Calculated properties

We ran r2SCAN+rVV10 on AlInTe$_{3}$ (Cc, no. 9) (300 K) and found that its third-order force as a percentage of the second-order force for classical thermal displacements is 19, its four-phonon scattering as a percentage of all scattering of heat-carrying phonons is 11 and its percentage contribution of tunneling to thermal conductivity is 2.